hexagonal BaCu2 (No. 191) was studied in DFT-LDA, where its lowest optical phonon at the zone centre (negative if imaginary) equals 115.2 cm⁻¹.
tetragonal YLuPSbO8 (No. 119) (lattice fixed to that of YLuPAsO8) was studied in DFT (PBEsol), where its lowest optical phonon at the zone centre (negative if imaginary) equals -72.05 cm⁻¹, its mean electronic relative permittivity equals 3.744, its long-wavelength refractive index (mean over directions) equals 1.935 and its birefringence (extraordinary less ordinary index) equals 0.110.